{"formula": "amorphous gallium zinc oxide with an atomic Ga:Zn ratio of 1:5", "case": "Zn atom (with a share of the trapped electrons; neighbours O at 2.00, 2.00 and 2.09 Å; nearest metal Zn at 2.43 Å; 2.25 Å from the defect) at interstitial H (charge -1; as a hydroxyl; nearest metals Zn at 2.2 Å, Zn at 2.4 Å, Zn at 2.4 Å, Zn at 2.4 Å and Zn at 2.8 Å)", "xc": "r²SCAN ΔSCF", "remark": "not checked against measurements; a learned potential made the glass; it may ionize in a larger cell; metals trap two of the electrons, and in HSE06 such forms are almost never as stable as charge +1; includes a lasting rearrangement of the glass; without the cell's charged background, about 0.2 eV higher per unit of positive charge", "core-level Zn 2p binding-energy shift (relative to its element's mean in the defect-free film) [eV]": -0.57}
{"formula": "ZrO₂:(Al,Cl) in the polar Pca2₁ phase, 6.25% cation-site Al and 3.12% anion-site Cl", "case": "stress-free, one quasi-random Zr30Al2O62Cl2 cell, single domain, axis 1 the long one and 3 along the polarization as counted from fluorite", "xc": "r²SCAN+rVV10", "remark": "not checked against measurements", "elastic constant C11 [GPa]": 288, "elastic constant C22 [GPa]": 363, "elastic constant C33 [GPa]": 363, "elastic constant C23 [GPa]": 119, "elastic constant C13 [GPa]": 77, "elastic constant C12 [GPa]": 111}
{"formula": "Os", "sg": "P6₃/mmc", "case": "Cᵢ diffusion", "xc": "RPBE on rescaled r²SCAN geometries", "remark": "the same calculation in r2SCAN missed its lab check on diffusivities", "migration barrier for diffusion in three dimensions (without zero-point energy) [eV]": 1.58, "migration barrier for diffusion in three dimensions (with zero-point energy from r2SCAN) [eV]": 1.57}
{"formula": "cubic Y₂O₃", "sg": "Ia-3", "case": "Zr(Y)-Ca(Y) associate, charge +1, spin 1/2, on the Y site with 6 O at a mean 2.28 Å and the Y site with 6 O at a mean 2.28 Å, about C1 symmetry, nucleus: O with 4 Y at 2.22 to 2.37 Å, 2.98 Å from the atom with the most spin", "xc": "r²SCAN on HSE06 geometries", "remark": "in a test radical the isotropic part was over 25% off the all-electron value", "isotropic ¹⁷O hyperfine coupling a [MHz]": -10.6, "axial ¹⁷O hyperfine coupling b (A∥ = a + 2b) [MHz]": -11.1}
{"formula": "amorphous Ga2O3", "case": "Ga atom (bonded to 4 O; to 5 O without the defect; 2.29 Å from the defect) at an O vacancy holding one H (charge +1; as H on metal; the missing O was bonded to 3 Ga; nearest metals Ga at 1.7 Å, Ga at 1.9 Å, Ga at 2.3 Å, Ga at 3.0 Å and Ga at 3.7 Å)", "xc": "r²SCAN", "remark": "not checked against measurements; a learned potential made the glass; without the cell's charged background, about 0.2 eV higher per unit of positive charge; with the core hole its sign may differ", "initial-state Ga 1s binding-energy shift (relative to its element's mean in the defect-free film) [eV]": 0.45, "initial-state Ga 1s binding-energy shift (relative to the same atom without the defect) [eV]": 0.59}
{"formula": "Pt at the Σ7 symmetric tilt grain boundary with [0001] tilt axis and (21-30) boundary plane in hcp Ru", "case": "most stable site, one solute atom per 0.61 nm²", "xc": "r²SCAN", "shortest Pt-Ru distance from the solute [Å]": 2.66, "Bader charge of the Pt solute [e]": -0.52, "Voronoi volume of the Pt solute [Å³]": 17.0}
{"formula": "amorphous SiO2 with 4.1 OH per nm²", "case": "etch step (*O)Si(OH)3 + H2O(g) + NH3(g) → *OH + NH3(g) + Si(OH)4(g) (H2O breaking the last Si-O back bond, with NH3 as the proton's relay; once the site has reacted with 2 H2O), at the Si that starts bonded to O at 1.60, O at 1.61, O at 1.63 and O at 1.64 Å, whose 1.63 Å bond breaks, 1.45 nm² cell", "xc": "r²SCAN+rVV10", "remark": "one patch of a glass that a learned potential made; one site of one small amorphous model; the reference surface relaxed to a lower form; the surface is metastable, as it has a lower form", "length of the new O-H bond in the product [Å]": 0.96}
{"formula": "A-type La₂O₃", "case": "Ni(La), charge -2, spin 1/2, about C1 symmetry, nucleus: O with 4 La at 2.32 to 2.69 Å, 3.36 Å from the atom with the most spin", "xc": "HSE", "isotropic ¹⁷O hyperfine coupling a [MHz]": -3.13, "axial ¹⁷O hyperfine coupling b (A∥ = a + 2b) [MHz]": -1.66, "quadrupole coupling eQVzz/h of ¹⁷O [MHz]": -1.39, "field-gradient asymmetry η": 0.09, "net spin on the atom (in its Voronoi cell) [electrons]": 0.010, "net p spin on the atom (in its PAW sphere) [electrons]": 0.007}
{"formula": "bare wurtzite ZnO(10-10) surface", "case": "surface O atom (bonded to 3 Zn, and to Si of the adsorbate; 0.1 Å above the adsorbate-free surface's top heavy atom) beside the adsorbed product of the step SiH(NMe2)3 → SiH(NMe2)2* + NMe2*, coverage 0.75 per nm²", "xc": "r²SCAN ΔSCF on r²SCAN+rVV10 geometries", "remark": "its lab check passed, but had no case like this; the product may have lower forms", "core-level O 1s binding energy (from the vacuum level of the adsorbate-free surface, calibrated to one measured line) [eV]": 536.83, "core-level O 1s binding-energy shift (relative to the substrate's own line) [eV]": 1.36, "initial-state part of the O 1s shift (relative to the substrate's own line) [eV]": 0.79, "final-state (screening) part of the O 1s shift (relative to the substrate's own line) [eV]": 0.57}
{"formula": "isolated Au adatom at the B-type step (triangular microfacet) on Ag(111)", "xc": "GGA-PBEsol", "remark": "the same calculation in r2SCAN+rVV10 missed its lab check on metal adatoms", "adsorption energy at the step's foot, from the free atom (negative if bound) [eV]": -3.617}
{"formula": "zincblende Si₀.₅Ge₀.₅", "case": "Re(Si), an ordered alloy, in its lowest form at each charge", "xc": "r²SCAN", "remark": "not checked against measurements", "relaxation volume (charge 0) [Å³]": 3.4, "slope of the formation energy with tensile biaxial strain in the (001) plane (charge 0, minimum over orientations) [meV/%]": -31, "slope of the formation energy with tensile biaxial strain in the (001) plane (charge 0, maximum over orientations) [meV/%]": -8, "slope of the formation energy with tensile strain under uniaxial stress along [110] (charge 0, minimum over orientations) [meV/%]": -15, "slope of the formation energy with tensile strain under uniaxial stress along [110] (charge 0, maximum over orientations) [meV/%]": -4}
{"formula": "gas-phase ligand-exchange reaction RhCl(CO)₂ + Ga(CH₃)₃ → Rh(CH₃)(CO)₂ + Ga(CH₃)₂Cl", "xc": "collision-limit rate theory on CCSD(T)//ωB97X-D3(BJ)", "remark": "not checked against measurements; no saddle was found, and the real rate may be far lower; the pair may be trapped as a complex", "log10 of an upper bound on the rate constant in cm³ molecule⁻¹ s⁻¹ (100 °C, high-pressure limit)": -9.6, "log10 of an upper bound on the rate constant in cm³ molecule⁻¹ s⁻¹ (200 °C, high-pressure limit)": -9.6, "log10 of an upper bound on the rate constant in cm³ molecule⁻¹ s⁻¹ (300 °C, high-pressure limit)": -9.5, "log10 of an upper bound on the rate constant in cm³ molecule⁻¹ s⁻¹ (400 °C, high-pressure limit)": -9.5}
{"formula": "bare C54-TiSi2(001)", "case": "C atom (bonded to 3 H and N; C-N 1.43 Å) of intact adsorbed W(NtBu)2(NMe2)2, coverage 0.64 per nm²", "xc": "PBEsol ΔSCF on r²SCAN+rVV10 geometries", "remark": "not checked against measurements; the thin slab distorts; the surface is metastable, as it has a lower form; partly dissociated, with a bond stretched by over 18%; a bond of the surface opens", "core-level C 1s binding-energy shift (relative to C bonded to 3 H and N in gaseous W(NtBu)2(NMe2)2, after adding the adsorbate-free surface's work function) [eV]": -1.46}
{"formula": "c-Si", "case": "Crᵢ-Ga(Si) associate, charge +1, spin 2, about Cs symmetry, nucleus: Si with 4 Si at 2.33 to 2.41 Å and 1 Cr at 2.54 Å, 2.54 Å from the atom with the most spin", "xc": "DD-PBE0 on HSE06 geometries", "net spin on the atom (in its Voronoi cell) [electrons]": 0.069}
{"formula": "wurtzite GaN", "case": "S(N)-Mn(Ga) associate, charge +1, spin 2, about Cs symmetry", "xc": "r²SCAN on HSE06 geometries", "net spin on all the Ga atoms [electrons]": 0.11, "net spin on all the Mn atoms [electrons]": 3.66, "net spin on all the N atoms [electrons]": 0.14, "net spin on all the S atoms [electrons]": 0.08}
{"formula": "parallel-oriented vdW heterobilayer of CdCl₂ on GaSe whose stacking order changes from AbbA BcA to AbbA CaB by in-plane translation", "case": "sites lettered from the bottom, anions in capitals, strained to a common lattice", "xc": "r²SCAN+rVV10", "remark": "not checked against measurements", "sliding barrier (out of AbbA CaB stacking) [meV per unit cell]": 13.33, "sliding barrier per area (out of AbbA CaB stacking) [meV/Å²]": 1.084, "sliding barrier (out of AbbA BcA stacking) [meV per unit cell]": 12.39}
{"formula": "RuAl", "sg": "Pm-3m", "case": "random distribution of Mg on the Ru sublattice, 2.8 per 100 lattice sites, or 6% of the Ru sites", "xc": "GGA-PBEsol", "density of states at the Fermi level [states/(eV atom)]": 0.74}
{"formula": "bare Au(111)", "case": "ordered monolayer of the phosphonic acid C11H26NO3P (R-PO(OH)2 → RPO3H* + ½ H2, R = 11-aminoundecyl), 4.58 molecules per nm², 1 per cell", "xc": "BEEF-vdW on rev-vdW-DF2 geometries", "remark": "this kind of calculation missed its lab check; such changes were mostly too negative; without the herringbone reconstruction", "change in work function on coating [eV]": -0.87}
{"formula": "*CHCHCHCHCCH → *CHCCHCHCCH + *H over W(110)", "xc": "rev-vdW-DF2", "C-H distance in the transition state (breaking bond) [Å]": 1.46, "magnitude of the transition state's imaginary frequency (rigid slab) [cm-1]": 664, "net Bader charge on the adsorbate in the transition state [e]": -2.48, "zero-point correction to the forward barrier [eV]": -0.10}
{"formula": "bare Ni(111)", "case": "reaction H2 → H* + H* (dissociative adsorption), 0.83 nm² cell", "xc": "RPBE//r²SCAN+rVV10", "remark": "r2SCAN+rVV10 missed its lab check on barriers", "activation barrier (from the adsorbed state) [eV]": 0.09, "transition-state energy (relative to the separated reactants) [eV]": 0.12, "reverse barrier [eV]": 0.87, "overall barrier (largest rise from any state to a later one) [eV]": 0.12}
{"formula": "a-In–Ga–Zn–O with cation ratio In:Ga:Zn = 4:1:1", "case": "Ga atom (bonded to 4 O; 3.84 Å from the defect) at interstitial H (charge -1; as H on metal; nearest metals Zn at 1.8 Å, In at 1.8 Å, Zn at 3.2 Å, Ga at 3.4 Å and Ga at 3.7 Å)", "xc": "LAK on r²SCAN geometries", "remark": "such values missed their lab check; a learned potential made the glass; usually not the lowest form at this charge; includes a lasting rearrangement of the glass", "quadrupole coupling C_Q of ⁷¹Ga [MHz]": 15.7}
{"formula": "bare tetragonal SrTiO3(001), TiO2-ended", "case": "ordered monolayer of the amine C18H39N (R-NH2 → RNH2*, R = octadecyl)", "xc": "r²SCAN+rVV10 on rev-vdW-DF2 geometries", "remark": "not checked against measurements; a small difference, which magnifies errors", "reaction energy per added molecule (on going from 3.30 to 4.95 per nm², negative if favourable) [eV]": -2.4}
{"formula": "an adatom of Ni on free-standing monolayer SnS (puckered)", "xc": "HSE", "remark": "the same atoms are lower as another defect; such sites, shapes and spins missed their lab check", "height of the Ni atom above the sheet's outer atomic plane (charge +1) [Å]": 0.18, "Bader charge of the Ni atom (charge +1) [e]": 0.35, "net spin moment (charge 0) [μB]": 0.0, "distance from the Ni atom to its nearest neighbour, S (charge 0) [Å]": 2.15, "Bader charge of the Ni atom (charge 0) [e]": 0.02, "net spin moment (charge -1) [μB]": 1}
{"formula": "the reaction Ir(Cp)* + O* → Ir* + cyclo[CH(O)CHCHCHCH]* on Ir(100)", "xc": "harmonic transition-state theory on r²SCAN+rVV10//rev-vdW-DF2", "remark": "the same calculation in rev-vdW-DF2 missed its lab check on barriers; the saddle is only one stage's, and another may be higher; DFT didn't follow the whole path; the saddle is mainly another motion than the bond's breaking", "log10 of the forward rate constant in s⁻¹ (200 °C, per site at unit coverages)": -9.4, "log10 of the forward rate constant in s⁻¹ (300 °C, per site at unit coverages)": -5.8, "log10 of the forward rate constant in s⁻¹ (400 °C, per site at unit coverages)": -3.2, "log10 of the backward rate constant in s⁻¹ (300 °C, per site at unit coverages)": 1.5}